Relaxed structures from a DFT study of these cases, among others:
- a bilayer of GaSe-type GaInS2 (S-In-Ga-S from the bottom) on PtSe2 in AbC AccA stacking; sites lettered from the bottom, anions in capitals, strained to a common lattice
- a bilayer of GaSe-type GaInS2 (S-In-Ga-S from the bottom) on PtSe2 in AbC BaaB stacking; sites lettered from the bottom, anions in capitals, strained to a common lattice
- a bilayer of GaSe-type GaInS2 (S-In-Ga-S from the bottom) on PtSe2 midway between AbC AccA and AbC BaaB stacking; sites lettered from the bottom, anions in capitals, strained to a common lattice
- a bilayer of GaSe-type GaInS2 (S-In-Ga-S from the bottom) on PtSe2 in AbC CbbC stacking; sites lettered from the bottom, anions in capitals, strained to a common lattice
- a bilayer of GaSe-type GaInS2 (S-In-Ga-S from the bottom) on PtSe2 sliding from AbC AccA to AbC BaaB stacking; sites lettered from the bottom, anions in capitals, strained to a common lattice
- a bilayer of GaSe-type GaInS2 (S-In-Ga-S from the bottom) on PtSe2 with its upper layer shifted 1/6 of the cell's long diagonal from AbC CbbC stacking; sites lettered from the bottom, anions in capitals, strained to a common lattice
- a bilayer of GaSe-type GaInS2 (S-In-Ga-S from the bottom) on PtSe2 with its upper layer shifted 5/12 of the cell's long diagonal from AbC CbbC stacking; sites lettered from the bottom, anions in capitals, strained to a common lattice
- a bilayer of GaSe-type GaInS2 (S-In-Ga-S from the bottom) on PtSe2 with its upper layer shifted 7/12 of the cell's long diagonal from AbC CbbC stacking; sites lettered from the bottom, anions in capitals, strained to a common lattice

They can include metastable forms, forms that only their symmetry keeps from distorting, and reference structures, such as a clean host or a free molecule. Many lattices were held, and may come from another functional.

A free-standing sheet (1 Ga, 1 In, 1 Pt, 2 S and 2 Se atoms), relaxed in r2SCAN+rVV10:
7
Lattice="3.2026 -1.849 0 3.2026 1.849 0 0 0 25" pbc="T T F"
Se 0 0 6.82
Pt 2.135 0 8.14
Se 4.27 0 9.462
S 4.27 0 13.242
In 2.135 0 14.515
Ga 2.135 0 17.134
S 4.27 0 18.162

A free-standing sheet (1 Ga, 1 In, 1 Pt, 2 S and 2 Se atoms), relaxed in r2SCAN+rVV10 with the layers' lateral shift held:
7
Lattice="3.2026 -1.849 0 3.2026 1.849 0 0 0 25" pbc="T T F"
Se 0.001 0 6.973
Pt 2.137 0 8.294
Se 4.267 0 9.614
S 5.357 0 13.107
In 3.218 0 14.38
Ga 3.186 0 16.999
S 5.321 0 18.027

A free-standing sheet (1 Ga, 1 In, 1 Pt, 2 S and 2 Se atoms), relaxed in r2SCAN+rVV10:
7
Lattice="3.2026 -1.849 0 3.2026 1.849 0 0 0 25" pbc="T T F"
Se 0 0 7.181
Pt 2.135 0 8.504
Se 4.27 0 9.82
S 0 0 12.886
In 4.27 0 14.158
Ga 4.27 0 16.777
S 0 0 17.804

A free-standing sheet (1 Ga, 1 In, 1 Pt, 2 S and 2 Se atoms), relaxed in r2SCAN+rVV10 with the layers' lateral shift held:
7
Lattice="3.2026 -1.849 0 3.2026 1.849 0 0 0 25" pbc="T T F"
Se 0 0 7.145
Pt 2.134 0 8.468
Se 4.272 0 9.785
S 0.523 0 12.93
In 4.794 0 14.202
Ga 4.815 0 16.821
S 0.544 0 17.849

A free-standing sheet (1 Ga, 1 In, 1 Pt, 2 S and 2 Se atoms), relaxed in r2SCAN+rVV10 with the layers' lateral shift held:
7
Lattice="3.2026 -1.849 0 3.2026 1.849 0 0 0 25" pbc="T T F"
Se 0 0 7.116
Pt 2.134 0 8.438
Se 4.271 0 9.756
S 1.065 0 12.958
In 5.334 0 14.23
Ga 5.341 0 16.849
S 1.07 0 17.877

A free-standing sheet (1 Ga, 1 In, 1 Pt, 2 S and 2 Se atoms), relaxed in r2SCAN+rVV10 with the layers' lateral shift held:
7
Lattice="3.2026 -1.849 0 3.2026 1.849 0 0 0 25" pbc="T T F"
Se 0.001 0 7.139
Pt 2.135 0 8.461
Se 4.269 0 9.78
S 1.609 0 12.934
In 5.876 0 14.207
Ga 5.865 0 16.826
S 1.595 0 17.854

A free-standing sheet (1 Ga, 1 In, 1 Pt, 2 S and 2 Se atoms), relaxed in r2SCAN+rVV10:
7
Lattice="3.2026 -1.849 0 3.2026 1.849 0 0 0 25" pbc="T T F"
Se 0 0 7.167
Pt 2.135 0 8.489
Se 4.27 0 9.808
S 2.135 0 12.896
In 0 0 14.168
Ga 0 0 16.788
S 2.135 0 17.815

A free-standing sheet (1 Ga, 1 In, 1 Pt, 2 S and 2 Se atoms), relaxed in r2SCAN+rVV10 with the layers' lateral shift held:
7
Lattice="3.2026 -1.849 0 3.2026 1.849 0 0 0 25" pbc="T T F"
Se 6.404 0 6.974
Pt 2.134 0 8.295
Se 4.273 0 9.615
S 3.184 0 13.106
In 1.054 0 14.379
Ga 1.084 0 16.999
S 3.219 0 18.026

A free-standing sheet (1 Ga, 1 In, 1 Pt, 2 S and 2 Se atoms), relaxed in rev-vdW-DF2:
7
Lattice="3.2243 -1.8616 0 3.2243 1.8616 0 0 0 25" pbc="T T F"
Se 0 0 6.854
Pt 2.15 0 8.179
Se 4.299 0 9.504
S 4.299 0 13.175
In 2.15 0 14.465
Ga 2.15 0 17.099
S 4.299 0 18.144

A free-standing sheet (1 Ga, 1 In, 1 Pt, 2 S and 2 Se atoms), relaxed in rev-vdW-DF2 with the layers' lateral shift held:
7
Lattice="3.2243 -1.8616 0 3.2243 1.8616 0 0 0 25" pbc="T T F"
Se 0.001 0 7.007
Pt 2.151 0 8.333
Se 4.296 0 9.657
S 5.396 0 13.039
In 3.242 0 14.33
Ga 3.204 0 16.964
S 5.354 0 18.009

A free-standing sheet (1 Ga, 1 In, 1 Pt, 2 S and 2 Se atoms), relaxed in rev-vdW-DF2:
7
Lattice="3.2243 -1.8616 0 3.2243 1.8616 0 0 0 25" pbc="T T F"
Se 0 0 7.224
Pt 2.15 0 8.554
Se 4.299 0 9.871
S 0 0 12.809
In 4.299 0 14.1
Ga 4.299 0 16.735
S 0 0 17.778

A free-standing sheet (1 Ga, 1 In, 1 Pt, 2 S and 2 Se atoms), relaxed in rev-vdW-DF2 with the layers' lateral shift held:
7
Lattice="3.2243 -1.8616 0 3.2243 1.8616 0 0 0 25" pbc="T T F"
Se 0 0 7.188
Pt 2.148 0 8.516
Se 4.301 0 9.836
S 0.524 0 12.854
In 4.824 0 14.145
Ga 4.849 0 16.78
S 0.55 0 17.823

A free-standing sheet (1 Ga, 1 In, 1 Pt, 2 S and 2 Se atoms), relaxed in rev-vdW-DF2 with the layers' lateral shift held:
7
Lattice="3.2243 -1.8616 0 3.2243 1.8616 0 0 0 25" pbc="T T F"
Se 0.001 0 7.152
Pt 2.148 0 8.48
Se 4.3 0 9.802
S 1.072 0 12.886
In 5.369 0 14.177
Ga 5.378 0 16.812
S 1.079 0 17.856

A free-standing sheet (1 Ga, 1 In, 1 Pt, 2 S and 2 Se atoms), relaxed in rev-vdW-DF2 with the layers' lateral shift held:
7
Lattice="3.2243 -1.8616 0 3.2243 1.8616 0 0 0 25" pbc="T T F"
Se 0.001 0 7.176
Pt 2.149 0 8.503
Se 4.298 0 9.826
S 1.62 0 12.862
In 5.915 0 14.153
Ga 5.906 0 16.788
S 1.607 0 17.832

A free-standing sheet (1 Ga, 1 In, 1 Pt, 2 S and 2 Se atoms), relaxed in rev-vdW-DF2:
7
Lattice="3.2243 -1.8616 0 3.2243 1.8616 0 0 0 25" pbc="T T F"
Se 0 0 7.207
Pt 2.15 0 8.534
Se 4.299 0 9.857
S 2.15 0 12.822
In 0 0 14.112
Ga 0 0 16.747
S 2.15 0 17.791

A free-standing sheet (1 Ga, 1 In, 1 Pt, 2 S and 2 Se atoms), relaxed in rev-vdW-DF2 with the layers' lateral shift held:
7
Lattice="3.2243 -1.8616 0 3.2243 1.8616 0 0 0 25" pbc="T T F"
Se 6.447 0 7.006
Pt 2.148 0 8.332
Se 4.302 0 9.656
S 3.203 0 13.04
In 1.059 0 14.33
Ga 1.093 0 16.965
S 3.243 0 18.009

A free-standing sheet (1 Ga, 1 In, 1 Pt, 2 S and 2 Se atoms), relaxed in optB86b-vdW:
7
Lattice="3.2187 -1.8583 0 3.2187 1.8583 0 0 0 25" pbc="T T F"
Se 0 0 6.853
Pt 2.146 0 8.181
Se 4.292 0 9.509
S 4.292 0 13.177
In 2.146 0 14.47
Ga 2.146 0 17.099
S 4.292 0 18.145

A free-standing sheet (1 Ga, 1 In, 1 Pt, 2 S and 2 Se atoms), relaxed in optB86b-vdW with the layers' lateral shift held:
7
Lattice="3.2187 -1.8583 0 3.2187 1.8583 0 0 0 25" pbc="T T F"
Se 0.001 0 7.003
Pt 2.148 0 8.332
Se 4.288 0 9.658
S 5.388 0 13.043
In 3.238 0 14.337
Ga 3.197 0 16.967
S 5.343 0 18.012

A free-standing sheet (1 Ga, 1 In, 1 Pt, 2 S and 2 Se atoms), relaxed in optB86b-vdW:
7
Lattice="3.2187 -1.8583 0 3.2187 1.8583 0 0 0 25" pbc="T T F"
Se 0 0 7.215
Pt 2.146 0 8.547
Se 4.292 0 9.868
S 0 0 12.818
In 4.292 0 14.111
Ga 4.292 0 16.74
S 0 0 17.785

A free-standing sheet (1 Ga, 1 In, 1 Pt, 2 S and 2 Se atoms), relaxed in optB86b-vdW with the layers' lateral shift held:
7
Lattice="3.2187 -1.8583 0 3.2187 1.8583 0 0 0 25" pbc="T T F"
Se 0 0 7.182
Pt 2.144 0 8.513
Se 4.293 0 9.836
S 0.524 0 12.86
In 4.816 0 14.153
Ga 4.841 0 16.783
S 0.549 0 17.828

A free-standing sheet (1 Ga, 1 In, 1 Pt, 2 S and 2 Se atoms), relaxed in optB86b-vdW with the layers' lateral shift held:
7
Lattice="3.2187 -1.8583 0 3.2187 1.8583 0 0 0 25" pbc="T T F"
Se 0.001 0 7.147
Pt 2.144 0 8.477
Se 4.292 0 9.801
S 1.07 0 12.892
In 5.359 0 14.185
Ga 5.369 0 16.815
S 1.077 0 17.861

A free-standing sheet (1 Ga, 1 In, 1 Pt, 2 S and 2 Se atoms), relaxed in optB86b-vdW with the layers' lateral shift held:
7
Lattice="3.2187 -1.8583 0 3.2187 1.8583 0 0 0 25" pbc="T T F"
Se 0.001 0 7.171
Pt 2.146 0 8.501
Se 4.291 0 9.826
S 1.617 0 12.868
In 5.905 0 14.161
Ga 5.895 0 16.791
S 1.604 0 17.837

A free-standing sheet (1 Ga, 1 In, 1 Pt, 2 S and 2 Se atoms), relaxed in optB86b-vdW:
7
Lattice="3.2187 -1.8583 0 3.2187 1.8583 0 0 0 25" pbc="T T F"
Se 0 0 7.2
Pt 2.146 0 8.53
Se 4.292 0 9.856
S 2.146 0 12.828
In 0 0 14.121
Ga 0 0 16.752
S 2.146 0 17.797

A free-standing sheet (1 Ga, 1 In, 1 Pt, 2 S and 2 Se atoms), relaxed in optB86b-vdW with the layers' lateral shift held:
7
Lattice="3.2187 -1.8583 0 3.2187 1.8583 0 0 0 25" pbc="T T F"
Se 6.435 0 7.002
Pt 2.145 0 8.331
Se 4.295 0 9.658
S 3.197 0 13.044
In 1.057 0 14.337
Ga 1.091 0 16.967
S 3.237 0 18.013

A free-standing sheet (1 Ga, 1 In, 1 Pt, 2 S and 2 Se atoms), relaxed in LDA:
7
Lattice="3.1778 -1.8347 0 3.1778 1.8347 0 0 0 25" pbc="T T F"
Se 0 0 6.943
Pt 2.119 0 8.244
Se 4.237 0 9.545
S 4.237 0 13.183
In 2.119 0 14.453
Ga 2.119 0 17.036
S 4.237 0 18.059

A free-standing sheet (1 Ga, 1 In, 1 Pt, 2 S and 2 Se atoms), relaxed in LDA with the layers' lateral shift held:
7
Lattice="3.1778 -1.8347 0 3.1778 1.8347 0 0 0 25" pbc="T T F"
Se 0.001 0 7.111
Pt 2.12 0 8.413
Se 4.235 0 9.714
S 5.313 0 13.036
In 3.191 0 14.307
Ga 3.163 0 16.89
S 5.281 0 17.913

A free-standing sheet (1 Ga, 1 In, 1 Pt, 2 S and 2 Se atoms), relaxed in LDA:
7
Lattice="3.1778 -1.8347 0 3.1778 1.8347 0 0 0 25" pbc="T T F"
Se 0 0 7.384
Pt 2.119 0 8.69
Se 4.237 0 9.985
S 0 0 12.764
In 4.237 0 14.037
Ga 4.237 0 16.621
S 0 0 17.643

A free-standing sheet (1 Ga, 1 In, 1 Pt, 2 S and 2 Se atoms), relaxed in LDA with the layers' lateral shift held:
7
Lattice="3.1778 -1.8347 0 3.1778 1.8347 0 0 0 25" pbc="T T F"
Se 0 0 7.336
Pt 2.117 0 8.641
Se 4.239 0 9.938
S 0.515 0 12.818
In 4.753 0 14.091
Ga 4.781 0 16.674
S 0.543 0 17.696

A free-standing sheet (1 Ga, 1 In, 1 Pt, 2 S and 2 Se atoms), relaxed in LDA with the layers' lateral shift held:
7
Lattice="3.1778 -1.8347 0 3.1778 1.8347 0 0 0 25" pbc="T T F"
Se 0.001 0 7.293
Pt 2.117 0 8.597
Se 4.237 0 9.896
S 1.055 0 12.855
In 5.29 0 14.128
Ga 5.302 0 16.712
S 1.064 0 17.734

A free-standing sheet (1 Ga, 1 In, 1 Pt, 2 S and 2 Se atoms), relaxed in LDA with the layers' lateral shift held:
7
Lattice="3.1778 -1.8347 0 3.1778 1.8347 0 0 0 25" pbc="T T F"
Se 0.001 0 7.321
Pt 2.118 0 8.624
Se 4.236 0 9.924
S 1.596 0 12.829
In 5.829 0 14.102
Ga 5.821 0 16.686
S 1.584 0 17.708

A free-standing sheet (1 Ga, 1 In, 1 Pt, 2 S and 2 Se atoms), relaxed in LDA:
7
Lattice="3.1778 -1.8347 0 3.1778 1.8347 0 0 0 25" pbc="T T F"
Se 0 0 7.357
Pt 2.119 0 8.66
Se 4.237 0 9.961
S 2.119 0 12.785
In 0 0 14.057
Ga 0 0 16.641
S 2.119 0 17.663

A free-standing sheet (1 Ga, 1 In, 1 Pt, 2 S and 2 Se atoms), relaxed in LDA with the layers' lateral shift held:
7
Lattice="3.1778 -1.8347 0 3.1778 1.8347 0 0 0 25" pbc="T T F"
Se 6.355 0 7.112
Pt 2.118 0 8.414
Se 4.239 0 9.715
S 3.163 0 13.035
In 1.049 0 14.306
Ga 1.072 0 16.89
S 3.19 0 17.913

A free-standing sheet (1 Ga, 1 In, 1 Pt, 2 S and 2 Se atoms), relaxed in r2SCAN+rVV10 with the layers' lateral shift held:
7
Lattice="3.2026 -1.849 0 3.2026 1.849 0 0 0 25" pbc="T T F"
Se 3.203 1.847 7.05
Pt 2.134 -0.002 8.372
Se 4.271 0.004 9.692
S 1.066 0.44 13.013
In 5.335 0.445 14.286
Ga 5.34 0.482 16.905
S 1.069 0.482 17.933
